{"compound": "Nb₆ZnBi₂", "space_group": "P-62m, #189", "system": "in the Zr₆ZnBi₂ lattice", "method": "PBEsol+DMFT", "largest lasting moment of a d shell in the paramagnet [μB]": 0.164, "largest instantaneous moment of a d shell [μB]": 1.823, "mass enhancement of the quasiparticles": 1.161}